Calculated properties

According to DFT (r2SCAN), an O atom (bonded to 4 In; 3.96 Å from the defect) at interstitial H (charge +1; as a hydroxyl; nearest metals In at 2.6 Å, In at 2.6 Å, In at 2.6 Å, In at 2.8 Å and In at 3.2 Å) in amorphous InGaO_x (In/Ga = 3/1) (remark: not checked against measurements; a learned potential made the glass; includes a lasting rearrangement of the glass; without the cell's charged background, about 0.2 eV higher per unit of positive charge; with the core hole its sign may differ) has a ΔEB(O 1s, initial state) with respect to the pristine-film O average of 0.23 eV and an initial-state O 1s core-level binding energy shift relative to the same atom in the defect-free structure of -0.01 eV.
At the r2SCAN+rVV10 level, a substrate-free HfO2 film with a thickness of 6 cation layers, cut parallel to the (010) plane of the polar Pca21 crystal (polar axis along c, 1 HF adsorbed on each surface per 26 Å² cell) (remark: not checked against measurements; the bare film is only metastable; sensitive to the arrangement of H) shows a Δ(E_vac − E_VBM) relative to the bare film (bulk VBM, mean of the two faces) of 0.44 eV.
At the DFT (r2SCAN) level, Gd-doped polar orthorhombic HfO2 (Pca2₁) with Gd on 12.5% of cation sites and charge-compensating vacancies on 3.12% of O sites ((111) film, 0% biaxial strain, Hf28Gd4O62 SQS cell, single domain, axis 1 = long axis, axis 3 ∥ P (fluorite reference)) (remark: not checked against measurements) shows a piezoelectric constant e33 of -0.72 C/m2, a piezoelectric constant e31 of -0.71 C/m2, a piezoelectric constant e32 of -1.03 C/m2, a piezoelectric constant e15 of 0.07 C/m2 and a piezoelectric constant e24 of 0.63 C/m2.
According to RPBE on rescaled r2SCAN geometries, a freestanding 1.24-nm-thick (010)-oriented thin film of Si2Ti (Fddd) (shortest axis: a, longest axis: c, atomic layers: 18, termination: Si on both faces (cut 0.72 Å above the next Ti layer), top-face adsorbate: ordered O, coverage: 4.9 atoms/nm², temperature: 300 K, transport direction: [100]) (remark: not checked against measurements) has a ballistic electrical conductance per unit width with a rigid -0.2 eV shift of the Fermi level of 8.58 G₀/nm, a ballistic electrical conductance per unit width with a rigid -0.1 eV shift of the Fermi level of 8.83 G₀/nm, a ballistic electrical conductance per unit width with a rigid +0.1 eV shift of the Fermi level of 7.75 G₀/nm and a ballistic electrical conductance per unit width with a rigid +0.2 eV shift of the Fermi level of 6.75 G₀/nm.
According to harmonic transition-state theory on RPBE//rev-vdW-DF2, the AlH(CH3)2F* fragmentation step giving AlH(CH3)F* + CH3* on a RuAl(110) slab with an Al/Ru mixed termination has a log10(kf/s⁻¹) at 200 °C of 10.5, a log10(kf/s⁻¹) at 300 °C of 10.9, a log10(kf/s⁻¹) at 400 °C of 11.1 and a 300 °C reverse rate constant per site at unit coverages, log10(k/s⁻¹) of 3.3.
At the CCSD(T)//ωB97X-D3(BJ) level, the gas-phase dissociative ionization e⁻ + Se(NH2)(NEt2) → Se(NEt2) + NH2⁺ + 2 e⁻ (remark: not checked against measurements) shows a 0 K thermochemical threshold energy of 13.33 eV.
At the harmonic transition-state theory on r2SCAN+rVV10//rev-vdW-DF2 level, H transfer to the surface (SiH3CH3* → SiH2CH3* + H*) on the Si-terminated (112) slab of tetragonal WSi2 with a preadsorbed Br layer of 6.4 atoms nm⁻² (1.24 nm² of surface per periodic cell) (remark: the same calculation in rev-vdW-DF2 missed its lab check on clean surfaces' barriers; the layer has a lower arrangement that the search missed; the surface itself rearranges) shows a common logarithm of the reaction probability per surface collision from the gas phase at 300 °C, layer blocking not included of -8.8.
At the r2SCAN+rVV10 level, the band of the O-H stretch of OH bonded to La and Si (one mode per cell) at the reacting site after the step La-O-H* + HfCl4 → La-O-HfCl3* + HCl (earlier: LaCp3 binds at O-H and loses Cp as CpH, then H2O replaces the grafted group's Cp with OH, releasing CpH (twice)) on alpha-cristobalite SiO2 (101) surface carrying 4.9 × 10¹⁴ single silanols/cm² (cell covering 1.6 square nanometres) (remark: such values missed their lab check in r2SCAN+rVV10; the product may have lower forms) shows a wave number (harmonic) of 3776 cm-1, an anharmonic frequency (Morse estimate) of 3587 cm-1 and a harmonic vibrational frequency upon H-to-D isotopic substitution of 2751 cm-1.
According to r2SCAN ΔSCF, an O atom (neighbours Ga at 1.81 Å (which has 4 O), Zn at 2.08 Å (5 O), In at 2.14 Å (5 O); 2.91 Å from the defect) at interstitial H (charge -1; as H on metal; nearest metals Ga at 1.6 Å, Zn at 2.6 Å, Ga at 2.8 Å, Zn at 2.9 Å and In at 3.0 Å) in amorphous In-Ga-Zn oxide (In:Ga:Zn = 1:2:1) (remark: not checked against measurements; a learned potential made the glass; usually not the lowest form at this charge; includes a lasting rearrangement of the glass; without the cell's charged background, about 0.2 eV higher per unit of positive charge) has an O 1s BE shift vs. mean O BE of the defect-free film of -0.23 eV.
According to DD-PBE0 on HSE06 geometries, Hf on Al's site next to Zr on Al's site in wurtzite AlN (P63mc) (charge -1, spin 1/2, about Cs symmetry, nucleus: Zr with 5 N at 2.11 to 2.67 Å, part of the defect and with the most spin) (remark: hardly checked against measurements for such a metal; much of the isotropic part may be the PAW potential's error; the isotropic part is numerically unsure by about 3 MHz; the orbital term is left out, and may be large; the isotropic part lacks core polarization) has an a_iso(⁹¹Zr) of 5.31 MHz.
At the PBEsol on HSE06 geometries level, W_Hf-Sr_Hf in HfO4Zr (Pc) (polar orthorhombic phase, Hf and Zr in alternate (001) planes, charge -2, spin 1, about C1 symmetry, nucleus: Zr with 7 O at 2.04 to 2.25 Å, 3.43 Å from the atom with the most spin) shows an atomic spin population (Voronoi partitioning) of 0.011 electrons.
At the optB88-vdW//rev-vdW-DF2 level, MoOCl4 adsorbed on Si-terminated Mo3Si(110) precovered with 14.8 H per nm² (1.35 nm² cell) (remark: the same calculation in rev-vdW-DF2 missed its lab check on clean surfaces; the layer rearranges into a higher form than its reference, and a lower one may exist; it may split as it lands) shows a ΔE_ads (negative for stable adsorption) of -2.87 eV and a change in adsorption energy relative to the clean surface (positive = weaker binding) of 0.62 eV.
At the DFT (r2SCAN) level, Mo replacing Al at the coincidence interface between Al3Sc(111) and Ru(0001) (in place of the most compressed Al, solute density 1 per 0.87 nm², commensurate at 3:13 surface cells, rotated through 16.1°, Ru lattice strained by 2.7% and 2.7%) (remark: not checked against measurements; an idealized interface, with no sites tried inside the Ru) shows a segregation energy from substitutional solution in the Al3Sc bulk (negative when the solute is bound) of 0.32 eV.
At the r2SCAN+rVV10 level, a shorted parallel-plate capacitor made of (0001)-oriented WZ ZnO and (111)-oriented, carbon-terminated TaC electrodes (8 cation layers thick, rock-salt TaC strained to match the film, abrupt interfaces, single domain) (remark: not checked against measurements; carriers spilled into the film in r2SCAN+rVV10, so barriers and fields reflect a pinned band edge, not the interface) shows an internal electric field along the film normal (positive along the polarization) of 10.2 MV/cm.
At the harmonic transition-state theory on rev-vdW-DF2 level, the step AlCl2* + CuCl* → AlCl3* + Cu* on θ-CuAl2(101) terminated by Al/Cu (remark: this method missed its lab check on barriers; only an estimate, as no saddle converged) shows a common logarithm of the rate constant of the forward reaction in s⁻¹ per site, at 200 °C and unit coverages of 8.0, a common logarithm of the rate constant of the forward reaction in s⁻¹ per site, at 300 °C and unit coverages of 8.8, a common logarithm of the rate constant of the forward reaction in s⁻¹ per site, at 400 °C and unit coverages of 9.3 and a 300 °C reverse rate constant per site at unit coverages, log10(k/s⁻¹) of 7.5.
According to HSE06 on r2SCAN geometries, interstitial H at the C core of the 90° Shockley partial in SiC (F-43m) (Burgers vector 1/6⟨112⟩, line along ⟨110⟩, glide plane (111), core structure: glide set, with the double-period reconstruction, one defect per 12.3 Å of line) (remark: not checked against measurements) has a most stable charge state at the dislocation core with the Fermi level at mid-gap of 0.00 e, a most stable charge state in the bulk with the Fermi level at mid-gap of 1 e, a Fermi level above the bulk VBM at which the defect at the core changes between charge states +1 and 0 of 1.08 eV, a Fermi level above the bulk VBM at which the defect at the core changes between charge states 0 and -1 of 2.09 eV and a bulk defect level (+1/-1) above Ev of 1.75 eV.
According to r2SCAN+rVV10//rev-vdW-DF2, the reaction Al(N(CH3)2)2(CH3)* → Al(N(CH3)2)(CH3)* + N(CH3)2* on Al-terminated Al3Ti(110) precovered with 8.6 C per nm² (1.4 nm² of surface per periodic cell) (remark: the same calculation in rev-vdW-DF2 missed its lab check on clean surfaces' barriers; the surface itself rearranges; the layer rearranges into a lower form than its reference; the layer has a lower arrangement that the search missed; counts from the reactant's rearranged layer; may include a further rebuilding of the surface) has an activation energy from the adsorbed reactant of 0.58 eV and a reverse activation barrier from the separately adsorbed products of 1.09 eV.
At the harmonic transition-state theory on RPBE//rev-vdW-DF2 level, the reaction Sc(Me-amd)Cp2* → ScCp2* + Me-amd* on Al/Sc-terminated Al3Sc(111) precovered with 10.3 Sc per nm² (2.03 nm² cell, Me-amd: N,N'-dimethylacetamidinate) (remark: the program warned about an electronic state; an adsorbate's ring lies on the surface, and has nearly left its metal; an adsorbed state may be short-lived; it may split as it lands; the barrier may be far too high, as the path may not begin at the reactant's lowest pose; may be too fast, as any rise to the separated fragments isn't counted) shows a log10(kf/s⁻¹) at 200 °C of -1.0, a log10(kf/s⁻¹) at 300 °C of 1.5 and a log10(kf/s⁻¹) at 400 °C of 3.3.
At the ωB97X-D3(BJ) level, the reactant-side complex (gas-phase protolysis, Si(OCH3)(OH)3 + H2O → Si(OH)4 + CH3OH) (total electron spin 0) shows a H–O distance (bond formed in the reaction) of 1.96 Å and a Mayer bond index of the H-O bond that the reaction creates of 0.04.
According to DFT-PBEsol, the band of the C-C stretch of CH bonded to two C and Hf (mixed with the bend of CH bonded to two C and Hf; C-C stretch of CH3 bonded to C; the highest in wavenumber of 3 such; one mode per cell) at the reacting site after the step N-H* + Hf(MeCp)2Me(OMe) → N-Hf(MeCp)2(OMe)* + CH4 on β-Si3N4(0001) with surface densities of 6.0 nm⁻² for NH2 and 6.0 nm⁻² for NH (cell covering 1.5 square nanometres) (remark: such values missed their lab check in r2SCAN+rVV10; the product may have lower forms) has a wave number (harmonic) of 1496 cm-1.
According to rev-vdW-DF2, an ordered monolayer of the alcohol C18H38O (R-OH → RO* + ½ H2, R = octadecyl) on pristine Ir(111) (remark: not checked against measurements; a thicker slab probably binds a little more strongly; a small difference, which magnifies errors) has an energy change per molecule added on taking the packing density from 3.93 to 4.49 per nm² (negative if energy is released) of -0.9 eV and an energy change per molecule added on taking the packing density from 4.49 to 5.24 per nm² (negative if energy is released) of -0.7 eV.
According to LAK on r2SCAN geometries, an O atom (bonded to 1 In and 2 Ga; 3.04 Å from the defect) at an O vacancy holding one H (charge +1; as H on metal; the missing O was bonded to 2 In and 1 Ga; nearest metals Ga at 2.0 Å, In at 2.1 Å, In at 2.2 Å, In at 3.4 Å and In at 3.6 Å) in amorphous InGaO_x (In/Ga = 2/1) (remark: such values missed their lab check; a learned potential made the glass; includes a lasting rearrangement of the glass) has a C_Q(¹⁷O) of 5.72 MHz.
At the RPBE ΔSCF on r2SCAN+rVV10 geometries level, a surface Al atom (bonded to 9 Al, and to F of the adsorbate; 0.3 Å above the adsorbate-free surface's top heavy atom; one of 3 alike) beside intact adsorbed MoF6 on pristine Al(111) (surface concentration Γ = 0.91 nm⁻²) (remark: its lab check passed, but had no case like this; at best metastable, as a reacted form is lower) shows an Al 2p3/2 core-level binding energy (CLBE, Fermi-level reference, aligned to one measured peak) of 73.18 eV and an Al 2p3/2 binding energy shift relative to the substrate peak of 0.53 eV.
At the PBEsol (partly with r2SCAN force constants) + T-matrix and Boltzmann transport level, Au on Ga's site in zinc-blende GaAs (F-43m) (neutral, 2 unpaired electrons, 1e20 defects/cm³) (remark: the same calculation in r2SCAN missed its lab check; leaves out scattering by the defect's spin or reorientation; rough, as its electronic state depends on the k-points) shows a lattice thermal conductivity κL at room temperature in the mass-only approximation for defect scattering of 22.1 W/m·K and a lattice thermal conductivity κL at room temperature including only the force-constant perturbation of the defect of 18.1 W/m·K.